DFT results

Ge substituting for Si in Cu2CdSiS4 (space group Pmn21) (1 in 4) was studied in r2SCAN meta-GGA, where its substitutional energy equals 0.98 eV.
Sc₄PS₂ (space group Cmcm) was studied in BEEF-vdW, where its density of states within about 0.4 eV of the Fermi energy equals 0.625 states/eV per atom.
The (112̄0) surface of KRhSe₂ (space group R3m) (t_film = 9.6 Å) was studied in WC (remark: doubtful: it includes the strain energy of another functional's geometry), where its E_surf equals 0.78 J/m^2.
Within HSE06 hybrid DFT, a neutral K vacancy in KMnCl3 (space group P21/m) (30-atom cell) (remark: not the ground state) is found to have a theoretical maximum bandgap in the neighbourhood of the Fermi energy of 3.616 eV, a theoretical HOMO-LUMO gap of 0.255 eV, a net spin magnetisation per cell of 29 μB and a largest on-site spin moment of 4.477 μB.